With DFT (PBEsol), we obtain for the (11-20) F1 Te1 Y1 surface (R-3m) (film 6.1 angstroms in thickness) a surface energy of 0.57 J/m².
With hybrid DFT (HSE06), we obtain for the (11-20) ordered AlP0.5Sb0.5 surface (R3m) (film 4.1 angstroms in thickness) an electron affinity of 3.46 eV.
With DFT (PBE), we obtain for the (11-20) Ba1 Mg2 P2 surface (P-3m1) (film 6.6 angstroms in thickness) an ionization potential of 3.79 eV.
With DFT (PBEsol), we obtain for the (100) surface of Al5PAs4 (I-4) (8.9 Å film) a surface energy of 1.35 J/m².